First-principles data

lanthanum zinc oxide La2ZnO4 (space group #64), (100) slab; DFT (r2SCAN); ionisation energy 4.85 eV
LaAl3Ge3 (space group R-3), (11-23) surface; DFT (r2SCAN); ionisation energy 3.89 eV
(010)-oriented monoclinic iron(III) niobate surface (space group #13); DFT (r2SCAN); ionisation energy 6.85 eV
(111)-oriented cubic potassium aluminate surface; DFT (r2SCAN); ionisation energy 3.63 eV
La2S3 (space group Pnma), (100) surface; DFT (r2SCAN); ionisation energy 6.12 eV
lithium palladium oxide Li2PdO3 (space group #12), (10-1) slab; r2SCAN+rVV10; ionisation energy 5.41 eV
lanthanum vanadate (LaVO4) (space group #88), (001) slab; DFT (r2SCAN); ionisation energy 7.06 eV
strontium aluminum phosphide Sr3Al2P4 (space group #15), (101) slab; r2SCAN+rVV10; ionisation energy 3.90 eV